At the r2SCAN+SOC level, the (100) surface of RhIrBaB2 [I-4m2, #119] (thickness t = 5.8 Å) shows a work function of 3.8 eV.

At the vdW-DF2 level, the (10-10) surface of NiMn3 [P6_3/mmc, #194] (thickness t = 12.8 Å) shows a work function of 5.1 eV.

At the DFT (PBEsol) level, the (11-20) surface of Ba2NiCu [R3m] (4.3 Å film) shows a work function of 2.6 eV.

At the DFT (r2SCAN) level, the (100) surface of Ti2PdGe2 [P4/mbm, #127] (thickness t = 12.8 Å) shows a work function of 3.7 eV.